Calculated properties

Within r2SCAN+U, ScGaCr2O6 in R3 is found to have a magnetic moment of 0.60 μB/atom.
Bi1 Ir2 O6 in P-31m was studied in r²SCAN, where its magnetic moment equals 0.00 μB/atom.
Cl18 Cs2 Mn1 Nb6 in R-3 was studied in r2SCAN+U, where its magnetic moment equals 0.19 μB/atom.
Cu1 O7 Se2 V1 in P21/c was studied in r2SCAN+rVV10, where its magnetic moment equals 0.00 μB/atom.
Ni1 Ti2 Zn1 in P4/mmm was studied in r²SCAN, where its magnetic moment equals 0.00 μB/atom.
Within r2SCAN+U, Ce2 O6 Rb3 Sr1 in C2/m is found to have a magnetic moment of 0.08 μB/atom.
Within r²SCAN, Cr1 Fe4 in Fmmm is found to have a magnetic moment of 1.88 μB/atom.
CoAl2Br8 in C2/m was studied in r2SCAN+U+rVV10, where its magnetic moment equals 0.00 μB/atom.
Ba7 F34 Fe7 in C2/m was studied in r2SCAN+U, where its magnetic moment equals 0.12 μB/atom.
Sc1 Ti2 V1 in P4/mmm was studied in r²SCAN, where its magnetic moment equals 0.03 μB/atom.
Within r2SCAN+rVV10, CsRuH2Cl8 in C2/m is found to have a magnetic moment of 0.00 μB/atom.
VPd5Au6 in Cmmm was studied in r²SCAN, where its magnetic moment equals 0.00 μB/atom.
Within r2SCAN+U, Ba2 Mo1 O6 Zr1 in I4/mmm is found to have a magnetic moment of 0.00 μB/atom.
Within r2SCAN+rVV10, Br5 Cl1 Ir1 Rb2 in I4mm is found to have a magnetic moment of 0.11 μB/atom.
Co1 Cr1 Rb2 S4 in Fddd was studied in r2SCAN+rVV10, where its magnetic moment equals 0.12 μB/atom.
Ca5 Y1 in P4/mmm was studied in r²SCAN, where its magnetic moment equals 0.00 μB/atom.